Calculated properties

## Y3C12Se2 (space group P-3m1)
phonons alone in PBEsol, at 300 K results
mean free path of electrons at 300 K: 6.5 nm

## Ru6Ag5Zn2Al2Ge3 (space group P4/mmm)
phonons alone in PBEsol, at 300 K results
mean free path of electrons at 300 K: 11.1 nm

## MgCoB4 (space group Cmmm)
phonons alone in PBEsol, at 300 K results
mean free path of electrons at 300 K: 17.1 nm

## RbAg3Au2 (space group P6/mmm)
phonons alone in PBEsol, at 300 K results
mean free path of electrons at 300 K: 23.4 nm

## LaZn2Al2 (space group I4/mmm)
phonons alone in PBEsol, at 300 K results
mean free path of electrons at 300 K: 13.5 nm

## DyRhGa5 (space group P4/mmm)
phonons alone in r²SCAN, at 300 K results
mean free path of electrons at 300 K: 10.5 nm

## ScZr3C4 (space group Pm-3m)
phonons alone in PBEsol, at 300 K results
mean free path of electrons at 300 K: 19.8 nm

## KHg (space group P-1)
phonons alone in PBEsol, at 300 K results
mean free path of electrons at 300 K: 8.4 nm

## ScHfN2 (space group P4/mmm)
phonons alone in PBEsol, at 300 K results
mean free path of electrons at 300 K: 12.0 nm

## K2Mo3ReO12 (space group Fmmm)
phonons alone in PBEsol, at 300 K results
mean free path of electrons at 300 K: 15.6 nm

## Pd2Pt8As3Se5 (space group P1)
phonons alone in PBEsol, at 300 K results
mean free path of electrons at 300 K: 7.6 nm

## MgHf3B4C2 (space group R-3m)
phonons alone in PBEsol, at 300 K results
mean free path of electrons at 300 K: 14.3 nm

## Mg3GaN (space group Pm-3m)
phonons alone in PBEsol, at 300 K results
mean free path of electrons at 300 K: 11.7 nm